formula, system, method, remark, result
a-SiO2 slab with 4.1 surface OH per nm², "tricarbonyl(trimethylenemethane)ruthenium adsorbed on a full inhibitor layer of 1,3-diisopropylimidazol-2-ylidene (bound by IiPr + H* → C9H17N2*; 0.7 per nm²), at a gas pressure of 10 Pa, in a 1.45 nm² simulation cell", transition-state theory on rev-vdW-DF2//r²SCAN+rVV10, not checked against measurements; one patch of a glass that a learned potential made; the slab has a lower form; with estimated vibrations, "log10 of the equilibrium fractional coverage by the intact molecule, ignoring reactions (250 °C) -8.7"
bare TiN(100) slab, "tricarbonyl(trimethylenemethane)ruthenium adsorbed on a full inhibitor layer of octylphosphonic acid (bound by OctPO3H2 → PC8H18O3* + ½ H2; 5.0 per nm²), at a gas pressure of 10 Pa, in a 1.78 nm² simulation cell", transition-state theory on optB88-vdW//r²SCAN+rVV10, not checked against measurements; with estimated vibrations, "log10 of the equilibrium fractional coverage by the intact molecule, ignoring reactions (250 °C) -9.3"
"disordered RuO2 layer on Ru(0001), with 3.8 OH per nm² (a model of ruthenium's native oxide)", "tetrakis(dimethylamido)hafnium adsorbed on a full inhibitor layer of 3-hexyne (bound by hexyne → C6H10*; 0.6 per nm²), 1.57 nm² cell, gas at 10 Pa", transition-state theory on optB88-vdW//r²SCAN+rVV10, not checked against measurements; its electronic state is in doubt; one patch of a glass that a learned potential made; with estimated vibrations, "log10 of the equilibrium fractional coverage by the intact molecule, ignoring reactions (250 °C) 0.0"
"W (110), bare", "tetrakis(ethylmethylamido)hafnium adsorbed on a full inhibitor layer of butanethiol (bound by BuSH → C4H9S* + ½ H2; 6.1 per nm²), at a gas pressure of 10 Pa, in a 1.48 nm² simulation cell", transition-state theory on r²SCAN+rVV10, not checked against measurements; with estimated vibrations, "log10 of the equilibrium fractional coverage by the intact molecule, ignoring reactions (250 °C) -11.8"
"amorphous Ta2O5 with 4.7 OH per nm², carrying the product of Ru(PhEt)(Et-chd) → RuC8H12* + C8H10* (and then C8H10 leaves to the gas)", "H2 adsorbed, at a gas pressure of 10 Pa, in a 1.27 nm² simulation cell", transition-state theory on optB88-vdW//r²SCAN+rVV10, not checked against measurements; includes a rearrangement of the surface; one patch of a glass that a learned potential made; the precursor's own reaction is doubtful; the slab has a lower form, "log10 of the equilibrium fractional coverage by the intact molecule, ignoring reactions (250 °C) -9.7"
a-HfO2 slab with 6.7 surface OH per nm², "B2H6 adsorbed, at a gas pressure of 10 Pa, in a 1.19 nm² simulation cell", transition-state theory on optB88-vdW//r²SCAN+rVV10, not checked against measurements; one patch of a glass that a learned potential made, "log10 of the equilibrium fractional coverage by the intact molecule, ignoring reactions (250 °C) -5.7"
rutile SnO2(110) bearing 4.7 on-top (terminal) OH and 4.7 bridging OH per square nanometre, "MoCl5 adsorbed on a full inhibitor layer of (dimethylamino)trimethylsilane (bound by SiMe3(NMe2) + H* → SiC3H9* + C2H7N; 2.3 per nm²), at a gas pressure of 10 Pa, in a 1.29 nm² simulation cell", transition-state theory on HSE06-D3(BJ)//r²SCAN+rVV10, not checked against measurements; sensitive to the slab's thickness; with estimated vibrations, "log10 of the equilibrium fractional coverage by the intact molecule, ignoring reactions (400 °C) -9.7"
β-Si3N4(0001) surface terminated with 6.0 Si-H and 6.0 NH groups per nm², "bis(ethylcyclopentadienyl)ruthenium adsorbed, at a gas pressure of 10 Pa, in a 1.50 nm² simulation cell", transition-state theory on optB88-vdW//r²SCAN+rVV10, not checked against measurements, "log10 of the equilibrium fractional coverage by the intact molecule, ignoring reactions (250 °C) -5.3"